Q: What does SevenNet-l3i5 (machine-learned potential) give for neutral antisite Sb on the Te sublattice (site 1 of 4) in SnGeSb₄Te₈ (C2/m) (42-atom simulation cell, with respect to the elemental phases) (remark: doubtful: it includes the strain energy of another functional's geometry)?
A: The formation enthalpy is 0.48 eV.

Task: estimate the DFT (PBE) result for a Fe-for-Mo substitution in MoWS₃Se (P3m1) (1 in every 4 substituted).
Answer: total spin magnetic moment of the cell 2.036 Bohr magnetons and highest spin moment of any atom 1.924 Bohr magnetons